mono-H-terminated Si(100)-(2×1) (one H bonded to each dimer atom), etch step (*Si)2(*SiH)SiH + HCl(g) → (*Si)2(*SiH)SiCl + H2(g) (HCl replacing H), surface area of 1.18 nm² per cell; transition-state theory on HSE06-D3(BJ)//r2SCAN+rVV10 (remark: r2SCAN+rVV10 missed its lab check on barriers); log10 of the rate of passing over the activation barrier in s⁻¹ per available site, gas reactant at 1 Torr, 25 °C: -14.5; log10 of the rate of passing over the activation barrier in s⁻¹ per available site, gas reactant at 1 Torr, 250 °C: -6.8; log10 of the rate of passing over the activation barrier in s⁻¹ per available site, gas reactant at 1 Torr, 600 °C: -2.6; log10 of the surface reaction rate constant in s⁻¹ at 25 °C, from the adsorbed state: -8.7; log10 of the surface reaction rate constant in s⁻¹ at 250 °C, from the adsorbed state: 0.3